Cd3AlGa2As3Se3 (Cm, no. 8) | PET-OMat-S (machine-learned potential) | volume per atom: 26.5 A^3/atom
Zr2CoSi2 (C2/m, no. 12) | vdW-DF3-opt2 | mean density of states in a window of roughly ±0.2 eV centred on EF: 0.718 states/eV per atom
RhCo8 (I4/mmm, no. 139) | GGA-PBEsol | spin polarization P close to the Fermi level: -46.73 % | largest local spin magnetic moment μ_spin: 1.648 μB
LaAg4In8 (C2/m) | GGA-PBEsol | heat of formation: -0.18 eV/atom
MnFe2Si (Fm-3m), In substituting for Mn, 1 in 8 | PET-OMat-S (machine-learned potential) | substitution energy: 2.36 eV
Pb2Sn2S3Se (P4mm, no. 99) | SCAN | calculated Eg: 0.24 eV
Cs6BiSbTe6 (R3m, no. 160) | WC | electron effective mass m*: 0.50 m_0
Zn4TeSSe2 (Pm, no. 6) | r2SCAN meta-GGA | volume per atom: 23.3 A^3/atom
In2AlPAs2 (P-3m1, no. 164), neutral P self-interstitial (P_i), 24-atom supercell, referenced to the pure elements | r2SCAN meta-GGA | ΔEf: 0.40 eV
(110)-oriented Hf2CN surface (P4/nmm, no. 129), slab thickness = 4.6 Å | mBEEF (remark: doubtful: it includes the strain energy of another functional's geometry) | surface energy γ: 1.70 J/m2
ReFe (Pmma, no. 51) | MS-PBEl | mean density of states in a window of roughly ±0.4 eV centred on EF: 0.928 states/eV per atom
PbBi2Po4 (R-3m, no. 166), sheet, 2 layers thick | SCAN+rVV10 (remark: doubtful: the gap is so narrow that the bands may be crossed or inverted) | calculated Eg^dir: 0.261 eV
(110)-oriented Al2GeS surface (I-42d, no. 122), slab thickness = 5.9 Å | DFT-LDA (remark: doubtful: it includes the strain energy of another functional's geometry) | surface energy γ: 0.87 J/m2
PdTe (R3m), (11-20) surface, 5.5 Å film | HSE06 hybrid DFT | mean density of states in a window of roughly ±0.2 eV centred on EF: 0.287 states/eV per atom
(110)-oriented Zr2TiNi surface (P4mm, no. 99), slab thickness = 4.4 Å | r2SCAN meta-GGA | average distance from each atom to its closest neighbor: 2.497 Å | film thickness t from the outermost nuclear positions: 2.255 Å | shortest interatomic distance: 2.306 Å
Hf4CuGaC2 (P-6m2, no. 187), neutral Hf vacancy (V_Hf) (site 1 of 2), 32-atom supercell | r2SCAN+SOC | mean density of states in a window of roughly ±0.4 eV centred on EF: 0.515 states/eV per atom
Sr2Mg2SiGe (P4mm, no. 99), Zn-for-Mg substitution (Zn_Mg), substitution level 1/8 | r2SCAN meta-GGA | mean density of states in a window of roughly ±0.4 eV centred on EF: 0.096 states/eV per atom
As3PTe6 (Cm, no. 8) | vdW-DF3-opt1 | heat of formation: 0.03 eV/atom
(100)-oriented ScPtIn2 surface (I4/mmm, no. 139), slab thickness = 9.0 Å | r2SCAN+SOC (remark: doubtful: it includes the strain energy of another functional's geometry) | surface energy γ: 0.95 J/m2
CaMn2I6 (P-31m, no. 162), S-for-I substitution (S_I), substitution level 1/18 | DD-PBE0 | calculated width of the largest electronic gap close to EF: 2.422 eV | total spin magnetic moment of the cell: 29 μB | largest local spin magnetic moment μ_spin: 4.524 μB
In6PAs5 (R3, no. 146) | PET-OMAD-S+D3(BJ) (machine-learned potential) | heat of formation: -0.13 eV/atom
ordered GaSe0.75S0.25 (Pmc2_1, no. 26) | PBEsol+D3(BJ) | calculated width of the largest electronic gap close to EF: 1.038 eV | calculated HOMO-LUMO energy gap ΔEHL: 1.038 eV
(101)-oriented Ag9Cu surface (P4/m, no. 83), slab thickness = 13.5 Å | rev-vdW-DF2 (remark: doubtful: the k-mesh, or the interpolation on it, may be too coarse) | mean density of states in a window of roughly ±0.2 eV centred on EF: 0.296 states/eV per atom
ScSb3S6 (P2_1/m, no. 11), Cl-for-S substitution (Cl_S) (site 4 of 6), substitution level 1/24 | r2SCAN+D3(BJ) | lattice parameter along the a axis: 11.04 Å | unit-cell edge length b: 3.705 Å | mean separation between the doped site and its nearest neighbour (NN): 2.809 Å | ΔV/V (per-atom volumes): 0.495 %
Sc5GaN6 (C2/m, no. 12), neutral Sc vacancy (V_Sc) (site 3 of 3), 36-atom supercell, referenced to the pure elements | PET-OMat-S (machine-learned potential) | ΔEf: 8.67 eV
(110)-oriented LaScPd2 surface (P4/mmm, no. 123), slab thickness = 11.9 Å | r2SCAN+SOC | surface energy γ: 0.93 J/m2
Hf3O (P6322), (11-20) surface, 13.8 Å film | GGA-PBEsol | work function φ: 3.47 eV
Li4HF3 (Pm-3m), O substituting for F, 1 in 12 | TASK | total spin magnetic moment of the cell: 0.999 μB | largest local spin magnetic moment μ_spin: 0.540 μB
Cu2CdSiS4 (Pmn2_1, no. 31) | r2SCAN+rVV10 | calculated width of the largest electronic gap close to EF: 1.369 eV | calculated HOMO-LUMO energy gap ΔEHL: 1.369 eV [measured: band gap = 2.45 eV (orthorhombic)]
MgZn3STe3 (Amm2, no. 38) | PBEsol+D3 | heat of formation: -0.42 eV/atom
vacancy-ordered double perovskite Cs2SnBr6 (Fm-3m), (111) surface, 18.7 Å film | r2SCAN meta-GGA | electron affinity: 4.60 eV
(001)-oriented Ni2Cu surface (C2/c, no. 15), slab thickness = 8.1 Å | HSE06 hybrid DFT (remark: doubtful: the cells may be in different spin or electronic states, so their differences needn't come from the stated change) | mean density of states in a window of roughly ±0.2 eV centred on EF: 0.214 states/eV per atom | spin polarization P close to the Fermi level: 19.57 % | largest local spin magnetic moment μ_spin: 0.971 μB